We ran r²SCAN on SnGaAg2Sr [Imm2] and found that its DOS(EF) (with SOC) is 0.49 per eV per atom.

When Pd4Hf3Ge2Si2 [Immm] is calculated with r²SCAN, the DOS(EF) (with SOC) is 0.18 per eV per atom.